YURh4B4C2 (Cmmm) by PBEsol → energy of mixing from URh2B2C and YRh2B2C in the I4/mmm structure -1.045 meV/atom, Poisson's ratio (Hill average) 0.381, longitudinal speed of sound in a polycrystal 5.761 km/s, transverse speed of sound in a polycrystal 2.522 km/s, elastic Debye temperature 371.0 K